{"compound": "BaZrO3", "space_group": "Pm-3m", "system": "cubic perovskite structure, in tension along [100], other stresses relaxed", "method": "r²SCAN", "remark": "past the first instability in r2SCAN", "shortest Zr–O bond length at peak stress among bonds present in the unstrained crystal [angstrom]": 2.03, "length of the longest original Zr–O bond at the stress maximum [angstrom]": 2.58, "shortest Ba–O bond length at peak stress among bonds present in the unstrained crystal [angstrom]": 2.88, "length of the longest original Ba–O bond at the stress maximum [angstrom]": 3.28}